Computed values

TlCl3 (C2/m); r2SCAN + spin-orbit coupling; SOC-induced valence-band spin splitting 0.00 meV; VB spin-splitting coefficient α 0.00 eV Å; SOC-induced conduction-band spin splitting 0.00 meV; conduction band spin splitting parameter αc 0.00 eV Å
Al2MnTe4 (I-42m); r2SCAN + spin-orbit coupling; magnetocrystalline anisotropy energy per unit volume 0.018 MJ/m³; E_MCA 0.025 meV per magnetic atom